First-principles data

| Compound | Method | Remark | Result |
|---|---|---|---|
| SiO2(100) (P41212)/cubic Ge(110) heterointerface | r2SCAN+rVV10 with HSE06 band edges | - | valence band step from Ge to SiO2 -4.18 eV; conduction band step from Ge to SiO2 2.71 eV |
| monolayer SnS2 on Fe(110) | r2SCAN+rVV10 with HSE06 band edges | the sheet didn't stay whole; this method failed a lab check: a barrier's change between two contacts, against spectra | φBn 0.45 eV; φBp 2.013 eV |
| CdTe(001) with an Y3Ge5 overlayer | r2SCAN with HSE06 band edges | this method failed a lab check: a barrier's change between two contacts on one III–V crystal; this method failed a lab check: a barrier's change between two nitrides or other such compounds on Si or Ge | φBn 0.03 eV; φBp 1.21 eV |
| PbTiO3/PbHf0.25Ti0.75O3 on PbTiO3(001) | a dielectric-dependent hybrid + spin-orbit coupling | - | valence band step from PbHf0.25Ti0.75O3 to PbTiO3 -0.005 eV; computed band gap of PbTiO3 2.467 eV; computed band gap of PbHf0.25Ti0.75O3 2.488 eV |
| KTa0.25Sb0.75O3/LaAl0.5Sc0.5O3 interface grown on KTa0.25Sb0.75O3(001) | a dielectric-dependent hybrid + spin-orbit coupling | this method failed a lab check: barrier for electrons | conduction band step from KTa0.25Sb0.75O3 to LaAl0.5Sc0.5O3 3.759 eV |
| Pm-3m NbIr3(110) on I4/mmm Bi2O2Se(103) | r2SCAN+rVV10 | this method failed a lab check: work of separation | interfacial work of separation 2.41 J/m2 |
| monoclinic LuNbO4(010)/cubic Xe(111) heterointerface | r2SCAN+rVV10 with HSE06 band edges | - | valence band step from Xe to LuNbO4 -0.56 eV; conduction band step from Xe to LuNbO4 -2.32 eV |
| orthorhombic BaMgF4(010)/rhombohedral BiFeO3(11-20) heterointerface | r2SCAN+rVV10 with HSE06 band edges | - | valence band step from BiFeO3 to BaMgF4 -3.89 eV; conduction band step from BiFeO3 to BaMgF4 2.19 eV |
| cubic ScAl3(111)/monoclinic HfZrO4(102) [ferroelectric hafnia (210)] Schottky contact | r2SCAN+rVV10 with HSE06 band edges | this method failed a lab check: a barrier's change between two metals on one substrate | φBn 1.53 eV; φBp 4.19 eV |
| amorphous SiO2/largely crystalline HfO2 with a mixed oxide layer of 50% Dy and 50% Gd | r2SCAN | a learned potential made the glass | threshold-voltage change (ΔVTH) -0.397 V; increase in stack thickness 2.571 angstrom; energy difference ΔE per cation relative to the parent oxide crystal -0.126 eV |
| Mo-terminated Mo2B(001) (CuAl2 type)/Na(110) interface | r2SCAN+rVV10 | - | interfacial work of separation 1.56 J/m2; metal–substrate work of adhesion Wa (not exceeding 2σ_metal) 0.53 J/m2; equilibrium wetting angle θeq 0 °; equilibrium interfacial distance d0 2.78 angstrom |
| 4H-SiC(0001) with a NbSi2 overlayer | r2SCAN with HSE06 band edges | this method failed its lab check | φBn 1.68 eV; φBp 1.46 eV |